[r2SCAN with a full core hole] low-density amorphous InGaZnO4 (5.24 g/cm³), O atom (neighbours Ga at 1.85 Å (which has 4 O), Zn at 1.98 Å (4 O), In at 2.17 Å (6 O)), quenched sample no. 8, free of defects, convolved with a 1 eV broadening function, energies calibrated on the observed peak of ZnO (remark: such values missed their lab check; a learned potential made the glass): X-ray absorption onset E_onset at the O K edge (0.25 Mb criterion) = 531.45 eV, absorption-weighted mean photon energy ⟨E⟩ at the O K edge from 528 to 548 eV = 538.36 eV, photon energy hν of the single maximum in the O K-edge photoabsorption cross-section = 537.5 eV